Simulation summary

TaMn2S6 (space group C2/m), two-dimensional structure, 2 monolayers by r2SCAN+rVV10 (remark: doubtful: the k-mesh, or the interpolation on it, may be too coarse) → net magnetic moment 0.58 μB per atom
Hf2Zn3Ga (space group Pmm2) by DFT-LDA → density of states within about 0.4 eV of the Fermi level 0.459 states/eV per atom